Simulation summary

HSE06 ΔSCF on r²SCAN+rVV10 geometries gives a C atom (in a molecule with no bond to the surface; bonded to 3 H and O; one of 3 alike) of intact adsorbed SiPh(OMe)3 on amorphous SiO2 with 4.1 OH groups/nm² (0.69 nm⁻² coverage) (remark: not checked against measurements; one small patch, and a learned potential made the glass; the surface is metastable, as it has a lower form) a core-level C 1s binding-energy shift (relative to C bonded to 3 H and O in gaseous SiPh(OMe)3) of 0.09 eV.

r²SCAN ΔSCF on r²SCAN+rVV10 geometries predicts that a C atom (bonded to 3 H and N; C-N 1.46 Å; one of 4 alike) of intact adsorbed ZrCp(NMe2)3 on (2×2)-O/Ru(0001) (0.25 ML, hcp hollow) (0.99 nm⁻² coverage) (remark: not checked against measurements) has a ΔBE(C 1s) vs. C bonded to 3 H and N in CpZr(NMe2)3(g), after adding the work function Φ of the adsorbate-free surface of -0.34 eV, an initial-state part of the C 1s shift (relative to C bonded to 3 H and N in gaseous ZrCp(NMe2)3, after adding the adsorbate-free surface's work function) of 1.30 eV and a final-state (screening) part of the C 1s shift (relative to C bonded to 3 H and N in gaseous ZrCp(NMe2)3, after adding the adsorbate-free surface's work function) of -1.64 eV.

PBEsol ΔSCF on r²SCAN+rVV10 geometries gives a C atom (in C11H13Hf; bonded to 3 H and Hf, and to Mo of the surface) of reacted HfCp2Me2 (split into C11H13Hf (on Mo) and CH3 (on Mo)) on bare Mo(110) (coverage 0.89 per nm²) (remark: not checked against measurements; other products may be lower) a core-level C 1s binding-energy shift (relative to C bonded to 3 H and Hf in gaseous HfCp2Me2, after adding the adsorbate-free surface's work function) of -0.28 eV.

HSE06 ΔSCF on r²SCAN+rVV10 geometries predicts that a C atom (in C2H3O2; bonded to 3 H and C) of reacted acetic acid (split into C2H3O2 (on In) and H (on O)) on C-type (bixbyite) In2O3(111) without adsorbates (0.56 nm⁻² coverage) (remark: not checked against measurements; other products may be lower) has a C 1s core-level shift (CLS) from the line of C with bonds to 3 H and to C in gas-phase AcOH of -0.83 eV.

PBEsol ΔSCF on r²SCAN+rVV10 geometries predicts that a C atom (bonded to 3 H and Si; one of 3 alike) of intact adsorbed SiMe3Cl on Ir(111) surface with a 1/4 ML (2×2) oxygen overlayer in fcc hollow sites (0.98 nm⁻² coverage) (remark: not checked against measurements; at best metastable, as a reacted form is lower; the hole is probably overscreened in this small cell) has a vacuum-referenced C 1s binding-energy shift (work function of the adsorbate-free surface added) vs. C bonded to 3 H and Si in gas-phase trimethylsilyl chloride of -0.38 eV.

HSE06 ΔSCF on r²SCAN+rVV10 geometries predicts that a C atom (bonded to 3 H and Zn; one of 2 alike) of intact adsorbed ZnMe2 on hydroxylated α-Al2O3(0001) (15.3 bridging OH/nm²) (0.73 nm⁻² coverage) (remark: not checked against measurements) has a core-level C 1s binding-energy shift (relative to C bonded to 3 H and Zn in gaseous ZnMe2) of -1.63 eV.

HSE06 ΔSCF on r²SCAN+rVV10 geometries predicts that a C atom (in C2H3O2; bonded to 2 O and C) of reacted acetic acid (split into C2H3O2 (on Hf) and H (on O)) on pristine (-111) facet of m-HfO2 (0.76 nm⁻² coverage) (remark: not checked against measurements; other products may be lower; less sure, as electrons probably drifted into a level that the hole pulls down) has a C 1s core-level shift (CLS) from the line of C with bonds to 2 O and to C in gas-phase AcOH of -1.17 eV.

HSE06 ΔSCF on r²SCAN+rVV10 geometries gives a C atom (in C6H10; bonded to 2 C, and to Si of the surface) of reacted 3-hexyne (turned into C6H10Cl (with Cl from the slab, on Si)) on Si(100)-(2×1), with one Cl on each dimer atom (coverage 0.85 per nm²) (remark: not checked against measurements; other products may be lower) a core-level C 1s binding-energy shift (relative to C bonded to 2 C in gaseous hexyne) of -0.51 eV.

HSE06 ΔSCF on r²SCAN+rVV10 geometries predicts that a C atom (bonded to 2 C and 2 Co) of intact adsorbed dicobalt hexacarbonyl tert-butylacetylene on pristine surface of amorphous InGaZnO4 (0.86 nm⁻² coverage) (remark: not checked against measurements; one small patch, and a learned potential made the glass) has a core-level C 1s binding-energy shift (relative to C bonded to 2 C and 2 Co in gaseous CCTBA) of -0.01 eV.

r²SCAN ΔSCF gives C on N's site next to a vacancy of N in beta-Si3N4 (space group P63/m) (charge 0, on the N site with 3 Si at 1.73 Å and the N site with 3 Si at 1.73 to 1.74 Å, atom: C with 3 Si at 1.68 to 1.77 Å, part of the defect) (remark: such values missed their lab check) a C 1s core-level binding energy shift relative to substitutional C on the Si site in charge state 0 of -7.60 eV, an initial-state C 1s binding-energy shift with respect to the C_Si defect with charge 0 of -7.18 eV and a final-state relaxation contribution to the C 1s BE shift (reference: C on the Si sublattice at charge 0) of -0.42 eV.

r²SCAN ΔSCF on r²SCAN+rVV10 geometries gives a C atom (bonded to 2 O and C) of intact adsorbed EtCOOH on uncovered (111) face of copper (1.14 nm⁻² coverage) (remark: not checked against measurements) a ΔBE (C 1s, adsorbate-free surface WF added) vs. C bonded to 2 O and C in EtCOOH gas of -2.33 eV, an initial-state part of the C 1s shift (relative to C bonded to 2 O and C in gaseous EtCOOH, after adding the adsorbate-free surface's work function) of 1.54 eV and a final-state (screening) part of the C 1s shift (relative to C bonded to 2 O and C in gaseous EtCOOH, after adding the adsorbate-free surface's work function) of -3.87 eV.

r²SCAN ΔSCF on r²SCAN+rVV10 geometries gives a C atom (in CH3; bonded to 3 H, and to 2 Rh of the surface) of reacted SiMe3Cl (split into C2H6Si (on Rh), CH3 (on Rh) and Cl (on Rh)) on uncovered (111) face of rhodium (1.01 nm⁻² coverage) (remark: not checked against measurements; other products may be lower) a vacuum-referenced C 1s binding-energy shift (work function of the adsorbate-free surface added) vs. C bonded to 3 H and Si in gas-phase trimethylsilyl chloride of -1.16 eV, an initial-state part of the C 1s shift (relative to C bonded to 3 H and Si in gaseous SiMe3Cl, after adding the adsorbate-free surface's work function) of 2.19 eV and a final-state (screening) part of the C 1s shift (relative to C bonded to 3 H and Si in gaseous SiMe3Cl, after adding the adsorbate-free surface's work function) of -3.35 eV.